Computed values

## rutile TiO2 with 4 O replaced by F and 1 titanium vacancy in a supercell of 8 formula units, lowest arrangement found, stress-free, space group C2/m, the ideal rutile cell's axes a ≤ b, single domain at 0 K and fixed strain
PBEsol results
remark: the same calculation in r2SCAN+rVV10 missed its lab check; undoped rutile TiO2 comes out much too soft
min. principal dielectric constant (static): 53.9
intermediate principal static dielectric constant: 73.5
largest principal static dielectric constant: 140

## rutile TiO2 with 1 Sn for Ti in 8 formula units, (101) film clamped to the lattice of RuO2, space group P1, the ideal rutile cell's axes, single domain at 0 K and fixed strain
PBEsol results
remark: the same calculation in r2SCAN+rVV10 missed its lab check; a very soft mode makes the permittivity uncertain normal to the film; functionals disagree on whether it's polar; for one orientation of the dopants; the cell is polar, so this may be a frozen ferroelectric's response; undoped rutile TiO2 comes out much too soft
min. principal dielectric constant (static): 151
intermediate principal static dielectric constant: 201
largest principal static dielectric constant: 381

## SrTiO3 with the perovskite structure, (001) film at -0.5% biaxial strain, space group Cm, pseudocubic axes a ≤ b, single domain at 0 K and fixed strain
PBEsol results
remark: the same calculation in r2SCAN+rVV10 missed its lab check; functionals disagree over twofold along one direction; functionals disagree on whether it's polar; the cell is polar, so this may be a frozen ferroelectric's response; its symmetry isn't settled; omits the quantum motion that keeps real SrTiO3 non-polar
min. principal dielectric constant (static): 163
intermediate principal static dielectric constant: 620
lower bound on the highest principal static permittivity: 3200

## rutile TiO2 supercell (8 formula units) with 1 Zn and 2 Sb substituting for Ti atoms, most stable configuration found, fully relaxed cell, orthorhombic Imm2, parent rutile axes with a ≤ b, monodomain, constant strain, T = 0 K
LDA results
remark: the same calculation in r2SCAN+rVV10 missed its lab check; functionals disagree over twofold along one direction; the cell is polar, so this may be a frozen ferroelectric's response; undoped rutile TiO2 comes out much too soft
min. principal dielectric constant (static): 33.4
intermediate principal static dielectric constant: 63.6
largest principal static dielectric constant: 145

## anatase TiO2 with 1 Zr for Ti in 8 formula units, (101) film at -2% biaxial strain, space group Cm, the ideal anatase cell's axes, single domain at 0 K and fixed strain
r2SCAN+rVV10 with PBEsol's Born charges and ε∞ results
remark: this method missed its lab check; the cell is polar, so this may be a frozen ferroelectric's response
min. principal dielectric constant (static): 22.4
intermediate principal static dielectric constant: 43.7
largest principal static dielectric constant: 65.3

## SrHfO3 with the perovskite structure, +3% biaxial strain in the (001) film plane, Pnma symmetry, pseudocubic axes a ≤ b, one domain, cell shape and volume fixed, 0 K
PBEsol results
remark: not checked against measurements
min. principal dielectric constant (static): 27.8
intermediate principal static dielectric constant: 44.1
largest principal static dielectric constant: 79.2

## perovskite-phase SrTiO3 with Hf occupying 2 of the Ti sites in 8 formula units, one quasi-random cell, stress-free, space group Cmc21, pseudocubic axes a ≤ b ≤ c, single domain at 0 K and fixed strain
LDA results
remark: the same calculation in r2SCAN+rVV10 missed its lab check; a very soft mode makes the permittivity uncertain along one axis; functionals give different space groups; the cell is polar, so this may be a frozen ferroelectric's response; omits the quantum motion that keeps real SrTiO3 non-polar
min. principal dielectric constant (static): 61.7
intermediate principal static dielectric constant: 192
largest principal static dielectric constant: 620

## Hf-doped rutile TiO2 (1 Hf replacing Ti in 8 formula units), (001) film biaxially strained by -2%, C2/m structure, indexed on the parent rutile cell with a ≤ b, single domain, clamped at constant strain, 0 K
PBEsol results
remark: the same calculation in r2SCAN+rVV10 missed its lab check; undoped rutile TiO2 comes out much too soft
min. principal dielectric constant (static): 120
intermediate principal static dielectric constant: 137
largest principal static dielectric constant: 424

## rutile TiO2 with 2 Ti replaced by Y and 1 oxygen vacancy in a supercell of 8 formula units, lowest-energy config. found, (101) film strained to match RuO2, s.g. P1, ideal rutile axes, monodomain, 0 K, const. strain
r2SCAN+rVV10 with PBEsol's Born charges and ε∞ results
remark: this method missed its lab check; the rutile cell is partly reconstructed; the cell is polar, so this may be a frozen ferroelectric's response; undoped rutile TiO2 comes out much too soft
min. principal dielectric constant (static): 20.6
intermediate principal static dielectric constant: 34.5
largest principal static dielectric constant: 62.0

## (Nb, N) co-substituted perovskite SrTiO3 (1 Nb on Ti sites and 1 N on O sites per 4 formula units), 0 K clamped monodomain response, lowest-energy atomic arrangement found, zero-stress geometry in P1, axes a_pc ≤ b_pc ≤ c_pc
PBEsol results
remark: the same calculation in r2SCAN+rVV10 missed its lab check; a very soft mode makes the permittivity uncertain along one axis; functionals disagree on whether it's polar; the cell is polar, so this may be a frozen ferroelectric's response; omits the quantum motion that keeps real SrTiO3 non-polar
min. principal dielectric constant (static): 43.8
intermediate principal static dielectric constant: 530
largest principal static dielectric constant: 600

## perovskite-phase SrTiO3 with Hf occupying 1 of the Ti sites in 4 formula units, monodomain P1 phase in a (110) film, misfit strain u_m = -2%, pseudocubic axes a ≤ b, constant-strain conditions, T = 0 K
LDA results
remark: the same calculation in r2SCAN+rVV10 missed its lab check; for one orientation of the dopants; the cell is polar, so this may be a frozen ferroelectric's response; omits the quantum motion that keeps real SrTiO3 non-polar
min. principal dielectric constant (static): 108
intermediate principal static dielectric constant: 129
largest principal static dielectric constant: 215

## TiO2 (rutile), (101) film at +1% biaxial strain, space group P21/c, the ideal rutile cell's axes, single domain at 0 K and fixed strain
LDA results
remark: the same calculation in r2SCAN+rVV10 missed its lab check; undoped rutile TiO2 comes out much too soft
min. principal dielectric constant (static): 251
intermediate principal static dielectric constant: 319
largest principal static dielectric constant: 710